r2SCAN gives rhombohedral Sc2Au4ZnSn (R-3m) a N(EF) with SOC of 0.44 per eV per atom. r2SCAN gives hexagonal Sc5HfGa3 (P63/mcm) a N(EF) with SOC of 0.78 per eV per atom. r2SCAN predicts that tetragonal Ca2PtGa7 (P-4m2) has a N(EF) with SOC of 0.29 per eV per atom. r2SCAN gives rhombohedral Na3U3SnS8 (R-3m) a N(EF) with SOC of 0.29 per eV per atom. r2SCAN gives YHf2Zn9 (R-3m) a N(EF) with SOC of 0.46 per eV per atom and an E_coh with spin-orbit coupling of 2.77 eV per atom. r2SCAN gives Ag12GaSn3 (P4/mmm) a N(EF) with SOC of 0.29 per eV per atom. r2SCAN predicts that Ti4TaCo5 (P4/mmm) has a N(EF) with SOC of 0.60 per eV per atom and an E_coh with spin-orbit coupling of 5.29 eV per atom. r2SCAN predicts that hexagonal MgCuSb (P63/mmc) has a N(EF) with SOC of 0.11 per eV per atom. r2SCAN predicts that hexagonal Y3PtIn3Si2 (P-62m) has a N(EF) with SOC of 0.48 per eV per atom. r2SCAN gives Ca3PtAg2 (Cmmm) a N(EF) with SOC of 0.60 per eV per atom. r2SCAN gives La2PdPtAl2 (Pmc21) a N(EF) with SOC of 0.39 per eV per atom. r2SCAN gives orthorhombic Li2Ca7TlN2 (Cmmm) a N(EF) with SOC of 0.52 per eV per atom. r2SCAN+rVV10 predicts that monoclinic Zn2AuTe3 (Cc) has a N(EF) with SOC of 0.40 per eV per atom. r2SCAN predicts that Hf2ZrTaFe8 (P3m1) has a N(EF) with SOC of 0.58 per eV per atom and an E_coh with spin-orbit coupling of 5.35 eV per atom. r2SCAN+U gives CuAsTeO6 (P-31c) a N(EF) with SOC of 0.03 per eV per atom. r2SCAN predicts that AuGaSn (P-1) has a N(EF) with SOC of 0.31 per eV per atom. r2SCAN gives tetragonal HfTi4Zn5 (P4/mmm) a N(EF) with SOC of 0.25 per eV per atom and an E_coh with spin-orbit coupling of 3.43 eV per atom. r2SCAN gives tetragonal Ba2SrCaPt (P4/mmm) a N(EF) with SOC of 0.73 per eV per atom. r2SCAN gives orthorhombic TaIrZn2 (Pmmn) a N(EF) with SOC of 0.30 per eV per atom and an E_coh with spin-orbit coupling of 4.56 eV per atom. r2SCAN predicts that ScPt9In2 (P4/mmm) has a N(EF) with SOC of 0.68 per eV per atom. r2SCAN gives tetragonal TaNi9Ga2 (P4/mmm) a N(EF) with SOC of 0.49 per eV per atom. r2SCAN predicts that tetragonal tin (Sn) (I41/amd) has a N(EF) with SOC of 0.57 per eV per atom. r2SCAN+rVV10 predicts that Ba4TaP4 (P42/nmc) has a N(EF) with SOC of 0.27 per eV per atom. r2SCAN+rVV10 gives TaVSe4 (C2/m) a N(EF) with SOC of 0.19 per eV per atom.